First-principles data

Compound; Symmetry; expt.; Method; Bulk modulus [GPa]
rock-salt LiCl; Fm-3m; bulk modulus 31.53 GPa (298 K, adiabatic); LAK; 36
Ti1 V6 W5; Immm; -; r2SCAN meta-GGA; 236
N1 Ni1 Sr1; P4/mmm; -; r2SCAN meta-GGA; 94
C15 MgCu2; -; bulk modulus 87.99 GPa (298 K, adiabatic); vdW-DF3-opt2; 95
Al5 Co2 Ti1; I4/mmm; -; r2SCAN meta-GGA; 141
Fe6Al5Ge; P2/m; -; r2SCAN meta-GGA; 139
rock-salt YS; Fm-3m; bulk modulus 93 GPa; rVV10; 94
Pd1 Pt5; P4/mmm; -; r2SCAN meta-GGA; 247
alpha-GeTe; -; bulk modulus 49.9 GPa; RPBE; 23